Simulation summary

According to HSE06, the AlFe2Pd8(100) surface (C2/m, monoclinic) (19.8 Å slab) has a density of states within about 0.2 eV of the Fermi level of 0.274 states/eV per atom, a spin polarisation near the Fermi level of -22.27 % and a largest spin moment on one atom of 3.787 μB.